Simulation summary

[r2SCAN meta-GGA] HfV in R-3m: net spin moment = 0.09 μB per atom
[r2SCAN meta-GGA] Co23Ni3 in P-43m: net spin moment = 1.73 μB per atom
[r2SCAN meta-GGA] BaHfWO6 in P212121: net spin moment = 0.00 μB per atom
[r2SCAN meta-GGA] cubic Ti3VFe4Co4Si4 in Fm-3m, cubic (remark: the magnetic order is undecided): net spin moment = 0.00 μB per atom
[r2SCAN meta-GGA] monoclinic In4Si in P2/m, monoclinic: net spin moment = 0.00 μB per atom
[r2SCAN+rVV10] hexagonal Ti3AuSb5 in P63/mcm, hexagonal (remark: the magnetic order is undecided): net spin moment = 0.08 μB per atom
[r2SCAN+D4] trigonal TeS2 in P-3m1, trigonal: net spin moment = 0.00 μB per atom
[r2SCAN meta-GGA] hexagonal GeSi2N4 in P63/m, hexagonal: net spin moment = 0.00 μB per atom
[r2SCAN+rVV10] Mg5Se3 in P4/mmm: net spin moment = 0.00 μB per atom
[r2SCAN meta-GGA] CaV4CoInSi in C2/m: net spin moment = 0.00 μB per atom
[r2SCAN meta-GGA] orthorhombic Y3AlN4 in Pmn21, orthorhombic: net spin moment = 0.00 μB per atom
[r2SCAN meta-GGA] OsNbO4 in Pc: net spin moment = 0.00 μB per atom
[r2SCAN+rVV10] triclinic LaYNiS5 in P-1, triclinic: net spin moment = 0.00 μB per atom
[r2SCAN meta-GGA] orthorhombic Ca2Cu5N3 in Pmm2, orthorhombic: net spin moment = 0.00 μB per atom
[r2SCAN+rVV10] orthorhombic SiSe in Pnma, orthorhombic: net spin moment = 0.00 μB per atom
[r2SCAN meta-GGA] ZnPdScF7 in P-1: net spin moment = 0.00 μB per atom
[r2SCAN+rVV10] monoclinic GeS2 in Cc, monoclinic: net spin moment = 0.00 μB per atom
[r2SCAN+rVV10] orthorhombic Zr2PON in Pmmn, orthorhombic: net spin moment = 0.00 μB per atom
[r2SCAN meta-GGA] LiFeAu2Al2 in P-3m1: net spin moment = 0.00 μB per atom
[r2SCAN meta-GGA] fluorite-type SrBr2: net spin moment = 0.00 μB per atom
[r2SCAN meta-GGA] triclinic PtGeO3 in P-1, triclinic: net spin moment = 0.00 μB per atom
[r2SCAN meta-GGA] monoclinic Sr2YPSe6 in P21, monoclinic: net spin moment = 0.00 μB per atom
[r2SCAN+rVV10] cotunnite HfO2 in Pnma, orthorhombic: net spin moment = 0.00 μB per atom
[r2SCAN meta-GGA] cubic Co18Ni8Sn in Im-3m, cubic: net spin moment = 1.48 μB per atom
[HSEsol] cubic LaNiSb in F-43m, cubic: net spin moment = 0.00 μB per atom
[r2SCAN+rVV10] rhombohedral Rb2LiSc3S6 in R3m, rhombohedral: net spin moment = 0.00 μB per atom
[r2SCAN meta-GGA] monoclinic BaGeO2(SO4) in P21/m, monoclinic: net spin moment = 0.00 μB per atom
[r2SCAN meta-GGA] monoclinic LiCa6Ni3O12 in C2, monoclinic: net spin moment = 0.05 μB per atom
[r2SCAN meta-GGA] orthorhombic MoCo3Ni3 in Pmmn, orthorhombic (remark: the magnetic order is undecided): net spin moment = 0.80 μB per atom
[r2SCAN+rVV10] trigonal AgSbTeSe in P3m1, trigonal: net spin moment = 0.00 μB per atom
[r2SCAN+rVV10] cubic Sr2HgTl in Fm-3m, cubic: net spin moment = 0.00 μB per atom
[r2SCAN+rVV10] MgCo2P2 in I4/mmm (remark: the magnetic order is undecided): net spin moment = 0.00 μB per atom